First-principles data

Y5Ge3 [P6_3/mcm]
functional: r2SCAN
temperature derivative of thermal pressure in the a direction at 300 K: 2.3 MPa/K
∂P_b/∂T at constant strain at 300 K: 2.3 MPa/K
∂P_c/∂T at constant strain at 300 K: 2.2 MPa/K

Mo2N [Pmmn]
functional: r2SCAN
TCR at 300 K: 0.41 % per K
ρ(77 K): 2.5 μΩ·cm
resistivity of a 8 nm nanowire along the most favorable of the three axes at 300 K: 18 μΩ·cm
current-weighted MFP at 300 K: 5.5 nm
Drude scattering time τ at 300 K: 10 fs
electronic thermal conductivity κ_e at 300 K estimated using the Wiedemann-Franz law: 28 W m-1 K-1